- Pt3MoP5 in P2_1/c, monoclinic: r2SCAN+rVV10 E_form -0.61 eV atom⁻¹
- Ge3MoO9 in P1, triclinic: r2SCAN E_form -1.77 eV atom⁻¹
- NbAl3O6 in P6_3/mmc, hexagonal: r2SCAN E_form -3.07 eV atom⁻¹
- VAu5O4 in P-1, triclinic: r2SCAN+U E_form -0.82 eV atom⁻¹